PBEsol predicts that 4H-silicon carbide [P63mc] (-1% equibiaxial strain in (0001)) has a low-frequency dielectric constant of 10.5. In experiments on unstrained SiC (4H, P63mc), the static permittivity is 9.7 (300 K). PBEsol predicts that SnO2 [P3221] has a low-frequency dielectric constant of 8.5. Experiment gives SnO2 (P42/mnm) a static permittivity of 9 (ceramic).